Relaxed structures from a DFT study of Nb at the Σ3 (111)[1-10] symmetric tilt grain boundary in fcc Cu

They can include metastable forms and reference structures, such as a clean host or a free molecule. Learned potentials proposed many of the starting structures, and made any amorphous part.

A periodic cell (Cu143Nb), relaxed in r2SCAN with the first 12 atoms held:
144
Lattice="7.5851 -4.3793 0 7.5851 4.3793 0 0 0 24.7719" pbc="T T T"
Cu 5.057 -2.19 0
Cu 7.585 -2.19 0
Cu 10.113 -2.19 0
Cu 1.264 0 0
Cu 3.793 0 0
Cu 6.321 0 0
Cu 8.849 0 0
Cu 11.378 0 0
Cu 13.906 0 0
Cu 5.057 2.19 0
Cu 7.585 2.19 0
Cu 10.113 2.19 0
Cu 6.316 -2.916 2.06
Cu 8.844 -2.917 2.062
Cu 2.522 -0.726 2.062
Cu 5.052 -0.728 2.064
Cu 7.58 -0.726 2.063
Cu 10.108 -0.726 2.063
Cu 12.636 -0.727 2.063
Cu 3.787 1.463 2.06
Cu 6.315 1.463 2.063
Cu 8.844 1.463 2.06
Cu 11.373 1.463 2.064
Cu 7.581 3.653 2.062
Cu 7.574 -3.643 4.118
Cu 3.78 -1.452 4.117
Cu 6.31 -1.454 4.121
Cu 8.839 -1.457 4.118
Cu 11.368 -1.453 4.121
Cu 2.52 0.736 4.119
Cu 5.046 0.736 4.12
Cu 7.575 0.735 4.121
Cu 10.103 0.736 4.12
Cu 12.632 0.736 4.121
Cu 6.313 2.927 4.118
Cu 8.84 2.924 4.119
Cu 5.033 -2.176 6.173
Cu 7.568 -2.181 6.179
Cu 10.102 -2.18 6.178
Cu 1.251 0.008 6.168
Cu 3.78 0.01 6.178
Cu 6.306 0.008 6.185
Cu 8.835 -0.002 6.173
Cu 11.364 0.009 6.185
Cu 13.89 0.01 6.179
Cu 5.052 2.203 6.173
Cu 7.572 2.195 6.178
Cu 10.099 2.195 6.178
Cu 6.282 -2.897 8.219
Cu 8.831 -2.908 8.222
Cu 2.511 -0.72 8.222
Cu 5.03 -0.716 8.249
Cu 7.566 -0.729 8.249
Cu 10.095 -0.728 8.25
Cu 12.632 -0.714 8.249
Cu 8.831 1.447 8.22
Cu 3.794 1.483 8.22
Cu 6.31 1.475 8.25
Cu 11.352 1.476 8.249
Cu 7.566 3.66 8.222
Cu 7.532 -3.619 10.247
Cu 2.537 0.762 10.249
Cu 8.826 2.897 10.249
Cu 8.825 -1.472 10.323
Cu 3.748 -1.434 10.324
Cu 6.276 -1.44 10.305
Cu 11.377 -1.439 10.305
Cu 7.567 0.721 10.305
Cu 10.086 0.722 10.304
Cu 5.05 0.758 10.304
Cu 12.603 0.759 10.305
Cu 6.319 2.947 10.323
Cu 5.01 -2.163 12.387
Cu 7.508 -2.135 12.388
Cu 10.136 -2.133 12.387
Nb 1.235 0.017 12.387
Cu 3.821 0.041 12.384
Cu 6.292 0.015 12.386
Cu 8.822 -0.005 12.386
Cu 11.351 0.018 12.386
Cu 13.821 0.04 12.388
Cu 7.548 2.142 12.387
Cu 10.092 2.145 12.384
Cu 5.048 2.216 12.386
Cu 8.827 -1.472 14.45
Cu 3.748 -1.434 14.449
Cu 6.32 2.945 14.45
Cu 7.529 -3.617 14.527
Cu 6.276 -1.44 14.469
Cu 11.377 -1.439 14.468
Cu 7.567 0.721 14.468
Cu 10.086 0.723 14.467
Cu 2.537 0.76 14.524
Cu 5.05 0.757 14.467
Cu 12.603 0.759 14.469
Cu 8.827 2.897 14.524
Cu 2.511 -0.72 16.55
Cu 5.03 -0.715 16.523
Cu 7.566 -0.73 16.523
Cu 10.095 -0.727 16.523
Cu 12.632 -0.713 16.523
Cu 6.309 1.474 16.523
Cu 11.351 1.476 16.523
Cu 6.282 -2.897 16.557
Cu 8.832 -2.908 16.55
Cu 8.83 1.446 16.552
Cu 3.795 1.483 16.552
Cu 7.566 3.659 16.55
Cu 5.033 -2.176 18.601
Cu 7.569 -2.181 18.596
Cu 10.102 -2.179 18.594
Cu 1.25 0.008 18.604
Cu 3.779 0.011 18.592
Cu 6.306 0.008 18.587
Cu 8.834 -0.002 18.6
Cu 11.363 0.009 18.587
Cu 13.89 0.01 18.596
Cu 5.051 2.204 18.6
Cu 7.57 2.194 18.594
Cu 10.097 2.196 18.592
Cu 7.573 -3.643 20.654
Cu 3.778 -1.451 20.655
Cu 6.31 -1.454 20.652
Cu 8.838 -1.456 20.656
Cu 11.367 -1.453 20.652
Cu 2.519 0.738 20.653
Cu 5.045 0.737 20.651
Cu 7.574 0.736 20.652
Cu 10.101 0.737 20.651
Cu 12.631 0.736 20.652
Cu 6.312 2.927 20.656
Cu 8.838 2.924 20.653
Cu 6.315 -2.916 22.712
Cu 8.843 -2.917 22.71
Cu 2.521 -0.725 22.71
Cu 5.051 -0.727 22.709
Cu 7.58 -0.726 22.709
Cu 10.107 -0.726 22.709
Cu 12.635 -0.727 22.709
Cu 3.786 1.464 22.712
Cu 6.314 1.464 22.709
Cu 8.843 1.463 22.712
Cu 11.372 1.463 22.709
Cu 7.58 3.653 22.71

A periodic cell (Cu143Nb), relaxed in r2SCAN with the first 12 atoms held:
144
Lattice="7.5851 -4.3793 0 7.5851 4.3793 0 0 0 24.7719" pbc="T T T"
Cu 5.057 -2.19 0
Cu 7.585 -2.19 0
Cu 10.113 -2.19 0
Cu 1.264 0 0
Cu 3.793 0 0
Cu 6.321 0 0
Cu 8.849 0 0
Cu 11.378 0 0
Cu 13.906 0 0
Cu 5.057 2.19 0
Cu 7.585 2.19 0
Cu 10.113 2.19 0
Cu 6.316 -2.916 2.064
Cu 8.843 -2.916 2.063
Cu 2.523 -0.728 2.063
Cu 5.048 -0.725 2.06
Cu 7.58 -0.727 2.064
Cu 10.108 -0.73 2.061
Cu 12.636 -0.726 2.064
Cu 3.789 1.463 2.063
Cu 6.315 1.463 2.063
Cu 8.844 1.463 2.064
Cu 11.372 1.464 2.063
Cu 7.582 3.654 2.061
Cu 7.574 -3.642 4.123
Cu 3.782 -1.456 4.122
Cu 8.837 -1.454 4.123
Cu 11.37 -1.454 4.121
Cu 6.302 -1.449 4.115
Cu 2.519 0.735 4.113
Cu 5.048 0.737 4.122
Cu 7.575 0.735 4.124
Cu 10.104 0.726 4.115
Cu 12.632 0.736 4.124
Cu 6.32 2.93 4.115
Cu 8.84 2.923 4.121
Cu 5.037 -2.179 6.189
Cu 7.551 -2.17 6.165
Cu 10.099 -2.182 6.17
Cu 1.25 0.008 6.17
Cu 3.779 0.008 6.169
Cu 6.301 0.012 6.189
Cu 8.833 0 6.189
Cu 11.364 0.001 6.189
Cu 13.897 0.013 6.189
Cu 5.062 2.21 6.164
Cu 7.577 2.201 6.189
Cu 10.099 2.175 6.164
Cu 6.29 -2.899 8.249
Cu 8.801 -2.892 8.2
Cu 2.511 -0.757 8.2
Cu 7.552 -0.714 8.249
Cu 12.64 -0.712 8.248
Cu 3.807 1.488 8.2
Cu 6.318 1.48 8.247
Cu 8.833 1.452 8.248
Cu 11.358 1.452 8.247
Cu 5.027 -0.713 8.259
Cu 10.094 -0.735 8.258
Cu 7.58 3.668 8.258
Cu 7.506 -3.637 10.327
Cu 3.797 -1.498 10.321
Cu 6.298 -1.447 10.325
Cu 8.799 -1.398 10.327
Cu 11.387 -1.396 10.324
Nb 2.506 0.742 10.331
Cu 5.092 0.745 10.321
Cu 7.562 0.741 10.322
Cu 10.091 0.742 10.324
Cu 12.62 0.744 10.322
Cu 6.299 2.933 10.324
Cu 8.798 2.879 10.324
Cu 5.043 -2.181 12.402
Cu 7.57 -2.181 12.4
Cu 6.306 0.007 12.402
Cu 8.822 0.031 12.404
Cu 11.352 0.032 12.402
Cu 13.865 0.008 12.404
Cu 5.018 2.196 12.4
Cu 7.545 2.196 12.402
Cu 10.088 2.219 12.4
Cu 10.086 -2.133 12.452
Cu 1.201 -0.005 12.452
Cu 3.798 -0.004 12.453
Cu 7.553 -3.632 14.491
Cu 3.773 -1.459 14.487
Cu 6.296 -1.446 14.465
Cu 8.818 -1.441 14.491
Cu 11.366 -1.44 14.487
Cu 2.508 0.742 14.479
Cu 5.046 0.746 14.487
Cu 7.563 0.741 14.468
Cu 10.092 0.737 14.466
Cu 12.621 0.743 14.468
Cu 6.304 2.934 14.466
Cu 8.826 2.919 14.487
Cu 6.299 -2.906 16.536
Cu 8.833 -2.91 16.537
Cu 2.512 -0.722 16.535
Cu 5.038 -0.719 16.535
Cu 7.562 -0.718 16.536
Cu 10.097 -0.723 16.538
Cu 12.631 -0.717 16.536
Cu 3.777 1.47 16.535
Cu 6.309 1.474 16.535
Cu 8.833 1.462 16.536
Cu 11.36 1.462 16.535
Cu 7.571 3.66 16.538
Cu 5.039 -2.18 18.594
Cu 7.571 -2.182 18.594
Cu 10.1 -2.182 18.594
Cu 1.25 0.008 18.594
Cu 3.778 0.008 18.593
Cu 6.303 0.01 18.594
Cu 8.834 0.005 18.595
Cu 11.363 0.006 18.595
Cu 13.894 0.01 18.595
Cu 5.043 2.199 18.592
Cu 7.572 2.199 18.595
Cu 10.098 2.197 18.592
Cu 2.518 0.736 20.65
Cu 7.576 -3.644 20.654
Cu 3.78 -1.453 20.654
Cu 6.31 -1.453 20.653
Cu 8.839 -1.455 20.654
Cu 11.366 -1.454 20.653
Cu 5.045 0.737 20.653
Cu 7.574 0.736 20.65
Cu 10.103 0.735 20.654
Cu 12.63 0.736 20.65
Cu 6.311 2.926 20.654
Cu 8.839 2.926 20.653
Cu 6.314 -2.917 22.709
Cu 8.844 -2.917 22.709
Cu 2.522 -0.725 22.71
Cu 5.05 -0.726 22.71
Cu 7.58 -0.726 22.709
Cu 10.107 -0.727 22.71
Cu 12.635 -0.726 22.709
Cu 3.785 1.463 22.71
Cu 6.315 1.462 22.71
Cu 8.842 1.464 22.709
Cu 11.372 1.463 22.711
Cu 7.58 3.653 22.71

A slab (Cu143Nb), relaxed in r2SCAN with the first 12 atoms held:
144
Lattice="7.5851 -4.3793 0 7.5851 4.3793 0 0 0 35.64" pbc="T T F"
Cu 5.057 -2.19 18.85
Cu 7.586 -2.19 18.85
Cu 10.114 -2.19 18.85
Cu 1.265 0 18.85
Cu 3.793 0 18.85
Cu 6.322 0 18.85
Cu 8.85 0 18.85
Cu 11.378 0 18.85
Cu 13.907 0 18.85
Cu 5.057 2.189 18.85
Cu 7.586 2.189 18.85
Cu 10.114 2.189 18.85
Cu 1.261 0.053 6.282
Cu 7.54 2.169 6.282
Cu 10.153 2.169 6.283
Cu 5.081 -2.206 6.453
Cu 7.586 -2.153 6.453
Cu 10.107 -2.153 6.455
Cu 3.773 -0.006 6.465
Cu 6.288 -0.009 6.455
Cu 8.846 0.023 6.466
Cu 11.406 -0.01 6.453
Cu 13.918 -0.005 6.462
Cu 5.027 2.173 6.453
Nb 8.848 2.923 8.347
Cu 7.562 -3.595 8.5
Cu 3.845 -1.465 8.501
Cu 6.318 -1.456 8.523
Cu 8.847 -1.45 8.511
Cu 11.376 -1.456 8.524
Cu 5.049 0.73 8.511
Cu 7.548 0.69 8.502
Cu 10.146 0.69 8.501
Cu 12.645 0.73 8.511
Cu 2.546 0.785 8.502
Cu 6.264 2.916 8.5
Cu 6.31 -2.914 10.582
Cu 8.849 -2.925 10.57
Cu 2.541 -0.72 10.585
Cu 5.063 -0.721 10.583
Cu 7.588 -0.737 10.583
Cu 10.11 -0.738 10.583
Cu 12.633 -0.721 10.583
Cu 8.849 1.447 10.585
Cu 3.802 1.464 10.584
Cu 6.327 1.465 10.57
Cu 11.371 1.466 10.569
Cu 7.57 3.66 10.586
Cu 5.05 -2.184 12.643
Cu 7.582 -2.192 12.643
Cu 10.11 -2.191 12.643
Cu 1.261 0.001 12.645
Cu 6.322 0.006 12.643
Cu 11.37 0.005 12.643
Cu 5.059 2.196 12.643
Cu 7.584 2.194 12.646
Cu 10.11 2.193 12.646
Cu 3.798 0.009 12.655
Cu 8.845 -0.007 12.655
Cu 13.895 0.008 12.657
Cu 7.584 -3.648 14.712
Cu 3.791 -1.458 14.711
Cu 6.32 -1.458 14.713
Cu 8.848 -1.463 14.719
Cu 11.376 -1.458 14.713
Cu 2.527 0.732 14.713
Cu 5.06 0.734 14.719
Cu 7.584 0.731 14.712
Cu 10.111 0.732 14.711
Cu 12.635 0.735 14.718
Cu 6.32 2.921 14.712
Cu 8.848 2.921 14.716
Cu 6.32 -2.918 16.778
Cu 8.847 -2.92 16.78
Cu 2.527 -0.728 16.777
Cu 5.054 -0.729 16.778
Cu 7.582 -0.727 16.779
Cu 10.111 -0.727 16.778
Cu 12.641 -0.729 16.779
Cu 3.789 1.461 16.778
Cu 6.32 1.463 16.78
Cu 8.847 1.461 16.777
Cu 11.374 1.462 16.78
Cu 7.583 3.651 16.778
Cu 6.323 -2.919 20.92
Cu 8.851 -2.92 20.92
Cu 2.529 -0.73 20.921
Cu 5.058 -0.731 20.92
Cu 7.586 -0.73 20.92
Cu 10.116 -0.73 20.92
Cu 12.643 -0.731 20.919
Cu 3.794 1.46 20.921
Cu 6.323 1.46 20.92
Cu 8.851 1.461 20.921
Cu 11.379 1.46 20.92
Cu 7.587 3.649 20.921
Cu 7.587 -3.649 22.986
Cu 3.795 -1.46 22.986
Cu 6.323 -1.461 22.987
Cu 8.852 -1.46 22.985
Cu 11.38 -1.46 22.987
Cu 2.531 0.73 22.986
Cu 5.059 0.729 22.984
Cu 7.587 0.73 22.986
Cu 10.116 0.73 22.986
Cu 12.644 0.73 22.984
Cu 6.323 2.919 22.986
Cu 8.851 2.919 22.988
Cu 5.058 -2.19 25.052
Cu 7.587 -2.189 25.052
Cu 10.115 -2.189 25.052
Cu 1.266 0 25.052
Cu 3.795 0.001 25.051
Cu 6.323 0.001 25.052
Cu 8.851 -0.001 25.051
Cu 11.38 0 25.052
Cu 13.907 0.001 25.051
Cu 5.059 2.189 25.052
Cu 7.587 2.19 25.052
Cu 10.115 2.19 25.052
Cu 6.321 -2.918 27.112
Cu 8.849 -2.918 27.112
Cu 2.528 -0.729 27.111
Cu 5.057 -0.729 27.111
Cu 7.585 -0.729 27.112
Cu 10.113 -0.729 27.112
Cu 12.642 -0.729 27.111
Cu 3.792 1.461 27.112
Cu 6.321 1.461 27.112
Cu 8.849 1.461 27.111
Cu 11.378 1.461 27.112
Cu 7.585 3.651 27.111
Cu 7.587 -3.649 29.154
Cu 3.795 -1.46 29.154
Cu 6.323 -1.46 29.154
Cu 8.851 -1.46 29.154
Cu 11.38 -1.46 29.154
Cu 2.53 0.73 29.154
Cu 5.059 0.73 29.154
Cu 7.587 0.73 29.154
Cu 10.116 0.73 29.154
Cu 12.644 0.73 29.154
Cu 6.323 2.919 29.154
Cu 8.851 2.919 29.153

A slab (Cu143Nb, net moment 0.2 μB), relaxed in r2SCAN with the first 12 atoms held:
144
Lattice="7.5851 -4.3793 0 7.5851 4.3793 0 0 0 35.64" pbc="T T F"
Cu 5.057 -2.19 18.85
Cu 7.586 -2.19 18.85
Cu 10.114 -2.19 18.85
Cu 1.265 0 18.85
Cu 3.793 0 18.85
Cu 6.322 0 18.85
Cu 8.85 0 18.85
Cu 11.378 0 18.85
Cu 13.907 0 18.85
Cu 5.057 2.189 18.85
Cu 7.586 2.189 18.85
Cu 10.114 2.189 18.85
Cu 5.056 -2.188 6.482
Cu 7.585 -2.188 6.481
Cu 10.113 -2.188 6.482
Cu 1.264 0.002 6.482
Cu 3.792 0.002 6.482
Cu 6.321 0.002 6.482
Cu 8.849 0.001 6.482
Cu 11.378 0.001 6.482
Cu 13.906 0.002 6.482
Cu 5.056 2.191 6.482
Cu 7.585 2.191 6.482
Cu 10.113 2.191 6.482
Cu 7.584 -3.647 8.523
Cu 3.791 -1.458 8.523
Cu 6.32 -1.458 8.523
Cu 8.848 -1.458 8.523
Cu 11.376 -1.458 8.524
Cu 2.527 0.732 8.524
Cu 5.056 0.732 8.524
Cu 7.584 0.732 8.523
Cu 10.112 0.732 8.523
Cu 12.641 0.732 8.523
Cu 6.32 2.922 8.524
Cu 8.848 2.922 8.524
Cu 6.323 -2.919 10.583
Cu 8.851 -2.919 10.583
Cu 2.531 -0.73 10.583
Cu 5.059 -0.73 10.582
Cu 7.587 -0.73 10.583
Cu 10.116 -0.73 10.583
Cu 12.644 -0.729 10.583
Cu 3.795 1.46 10.583
Cu 6.323 1.46 10.583
Cu 8.851 1.46 10.583
Cu 11.38 1.46 10.583
Cu 7.587 3.65 10.583
Cu 5.059 -2.189 12.648
Cu 7.586 -2.189 12.648
Cu 10.115 -2.189 12.648
Cu 1.266 0 12.648
Cu 3.794 0 12.648
Cu 6.322 0 12.648
Cu 8.851 0.001 12.648
Cu 11.379 0.001 12.648
Cu 13.907 0 12.648
Cu 5.059 2.19 12.648
Cu 7.586 2.19 12.648
Cu 10.115 2.19 12.648
Cu 7.585 -3.648 14.714
Cu 3.792 -1.458 14.714
Cu 6.321 -1.459 14.716
Cu 8.849 -1.459 14.714
Cu 11.377 -1.458 14.714
Cu 2.528 0.731 14.713
Cu 5.056 0.731 14.714
Cu 7.585 0.731 14.715
Cu 10.113 0.731 14.716
Cu 12.641 0.731 14.715
Cu 6.321 2.921 14.716
Cu 8.849 2.921 14.714
Cu 6.32 -2.919 16.78
Cu 8.849 -2.919 16.778
Cu 2.527 -0.728 16.778
Cu 5.055 -0.729 16.78
Cu 7.584 -0.729 16.78
Cu 10.112 -0.729 16.779
Cu 12.64 -0.728 16.78
Cu 3.791 1.461 16.778
Cu 6.319 1.46 16.78
Cu 8.847 1.461 16.78
Cu 11.377 1.462 16.78
Cu 7.584 3.651 16.779
Cu 6.324 -2.92 20.92
Cu 8.852 -2.92 20.921
Cu 2.53 -0.73 20.921
Cu 5.057 -0.729 20.919
Cu 7.588 -0.732 20.92
Cu 10.115 -0.732 20.919
Cu 12.643 -0.731 20.92
Cu 3.794 1.459 20.921
Cu 6.321 1.458 20.92
Cu 8.851 1.46 20.92
Cu 11.38 1.461 20.92
Cu 7.589 3.65 20.919
Cu 7.587 -3.648 22.987
Cu 3.793 -1.461 22.987
Cu 6.318 -1.457 22.981
Cu 8.85 -1.46 22.987
Cu 11.381 -1.461 22.986
Cu 2.53 0.73 22.985
Cu 5.059 0.732 22.987
Cu 7.587 0.73 22.985
Cu 10.115 0.725 22.981
Cu 12.644 0.729 22.985
Cu 6.327 2.922 22.98
Cu 8.852 2.918 22.986
Cu 7.58 -2.186 25.048
Cu 10.116 -2.189 25.045
Cu 1.266 -0.002 25.045
Cu 3.796 -0.001 25.045
Cu 5.067 2.194 25.05
Cu 10.115 2.18 25.05
Cu 5.054 -2.187 25.052
Cu 6.318 0.003 25.052
Cu 8.851 -0.007 25.052
Cu 11.381 -0.005 25.053
Cu 13.913 0.004 25.053
Cu 7.592 2.191 25.053
Cu 6.312 -2.91 27.114
Cu 8.85 -2.919 27.11
Cu 2.53 -0.732 27.111
Cu 5.049 -0.724 27.12
Cu 7.573 -0.726 27.113
Cu 10.116 -0.742 27.118
Cu 12.659 -0.726 27.112
Cu 8.855 1.445 27.112
Cu 11.377 1.445 27.113
Cu 3.796 1.46 27.111
Cu 6.334 1.47 27.113
Cu 7.598 3.655 27.118
Cu 7.536 -3.65 29.18
Cu 3.823 -1.51 29.181
Cu 6.323 -1.46 29.187
Cu 8.826 -1.416 29.18
Cu 11.411 -1.414 29.179
Cu 5.115 0.73 29.181
Cu 7.589 0.728 29.175
Cu 10.117 0.726 29.183
Cu 12.646 0.729 29.176
Cu 6.327 2.919 29.184
Cu 8.827 2.869 29.18
Nb 2.533 0.728 29.308
